DFT results

[LAK on r²SCAN geometries] amorphous InGaZnO4 (cooled at 270 K/ps), Ga atom (bonded to 4 O; 3.40 Å from the defect) at an O vacancy holding one H (charge +1; as H on metal; the missing O was bonded to 1 In and 3 Zn; nearest metals Zn at 1.9 Å, Zn at 2.3 Å, In at 2.6 Å, Zn at 2.9 Å and Ga at 3.2 Å) (remark: such values missed their lab check; a learned potential made the glass; includes a lasting rearrangement of the glass): quadrupole interaction constant C_Q of the ⁷¹Ga nucleus = 32.0 MHz